Calculated properties

HSE06 hybrid DFT predicts that AlAuMg [Cmcm, orthorhombic] (remark: doubtful: it includes the strain energy of another functional's geometry) has a formation enthalpy of -0.4 eV/atom.
SOGGA gives Ta4GaInC2 [P-6m2] a formation enthalpy of -0.5 eV/atom.
r2SCAN meta-GGA gives Ru4Nb3TaLa2 [C222, orthorhombic] a formation enthalpy of -0.3 eV/atom.
optB88-vdW gives Cr3Si-type Nb3Si a formation enthalpy of -0.3 eV/atom.
rev-vdW-DF2 gives AgNaCl6 [R-3, rhombohedral] (remark: doubtful: it includes the strain energy of another functional's geometry) a formation enthalpy of -0.5 eV/atom.
PET-MAD-S 1.6 (machine-learned potential) gives RuW2Ta2 [C2/m, monoclinic] a formation enthalpy of -0.1 eV/atom.
PET-MAD-S 1.6 (machine-learned potential) gives K3F2Cl [P-3m1, trigonal] a formation enthalpy of -2.7 eV/atom.
r2SCAN meta-GGA predicts that Al4Cu3Ru [P4/mmm, tetragonal] has a formation enthalpy of -0.4 eV/atom.
rev-vdW-DF2 gives In2Zr6N [Fm-3m, cubic] a formation enthalpy of -0.6 eV/atom.
DFT-LDA predicts that Ga2SrO4 [P21, monoclinic] (remark: doubtful: it includes the strain energy of another functional's geometry) has a formation enthalpy of -2.6 eV/atom.
DFT-LDA predicts that Bi2Ag2RbK3 [Pm, monoclinic] has a formation enthalpy of -0.3 eV/atom.
SCAN predicts that Al2Na2S3Se [C2, monoclinic] (remark: doubtful: it includes the strain energy of another functional's geometry) has a formation enthalpy of -1.4 eV/atom.
rev-vdW-DF2 gives InAuNi2 [P4/mmm, tetragonal] a formation enthalpy of -0.1 eV/atom.
DFT (PBEsol) predicts that Ba2KSbO5 [Immm, orthorhombic] has a formation enthalpy of -2.2 eV/atom.
r2SCAN meta-GGA gives Li2Be2PSb [P4mm] a formation enthalpy of -0.4 eV/atom.
TPSS gives CaAg2Au3 [R3m] (remark: doubtful: it includes the strain energy of another functional's geometry) a formation enthalpy of -0.3 eV/atom.
PBEsol+D3(BJ) gives In5P3As2 [I-4m2, tetragonal] (remark: doubtful: it includes the strain energy of another functional's geometry) a formation enthalpy of -0.1 eV/atom.
SevenNet-0 (machine-learned potential) gives Sr2RuInO6 [Fm-3m] (remark: not the ground state) a formation enthalpy of -1.9 eV/atom.
BEEF-vdW predicts that InZn3Zr4 [P4/mmm, tetragonal] has a formation enthalpy of -0.3 eV/atom.
DFT (PBEsol) predicts that Zn2KRbSb2 [P-3m1, trigonal] has a formation enthalpy of -0.4 eV/atom.
rMS-RPBEl gives TiRhCu [C2/c] a formation enthalpy of -0.5 eV/atom.
DFT-LDA gives SrFe2PAs [I4mm] a formation enthalpy of -0.8 eV/atom.
DFT (PBEsol) predicts that PbYO2Cl [I4mm, tetragonal] has a formation enthalpy of -2.4 eV/atom.
MACE-MPA-0+D3(BJ) (machine-learned potential) gives YHS2 [Pmn21, orthorhombic] a formation enthalpy of -1.5 eV/atom.